Calculated properties

Crystal	Symmetry	Theory	Volume [Å³ per atom]
Cu2HgBr2I2	P1	HSE03+SOC	31.8